Calculated properties

| compound | symmetry | theory | density [g/cm3] | formation energy with respect to competing phases [meV per atom] | cohesive energy Ec [eV per atom] | density of states at the Fermi energy [per eV per atom] |
|---|---|---|---|---|---|---|
| MgTiPt2 | #225 | r²SCAN | 12.28 | 49 | 5.36 | 0.63 |